Simulation summary

[HSE] rutile O₂Ti (P4₂/mnm, No. 136), W-on-Ti substitution (WTi), charge 0, spin 1, about Cs symmetry, nucleus: Ti with 6 O at 1.88 to 2.01 Å, 2.89 Å from the atom with the most spin (remark: not checked against measurements): quadrupole coupling eQVzz/h of ⁴⁷Ti = 19.2 MHz, field-gradient asymmetry η = 0.29
[DD-PBE0 on HSE06 geometries] monoclinic HfO2 (P21/c), Ti on Hf's site next to interstitial O, charge -1, spin 1/2, about C1 symmetry, nucleus: Ti with 7 O at 1.86 to 2.52 Å, part of the defect, 3.61 Å from the atom with the most spin (remark: not checked against measurements; this charge is never the stable one; the sign means little, as η is near 1): quadrupole coupling eQVzz/h of ⁴⁷Ti = -26.7 MHz
[r2SCAN on HSE06 geometries] tetragonal SrTiO3 (I4/mcm), Cr on Ti's site, charge 0, spin 1, about C1 symmetry, nucleus: Ti with 6 O at 1.87 to 2.06 Å, 3.86 Å from the atom with the most spin, mean of 2 alike (remark: not checked against measurements; some of the distortion may be the host's own): quadrupole coupling eQVzz/h of ⁴⁷Ti = 4.02 MHz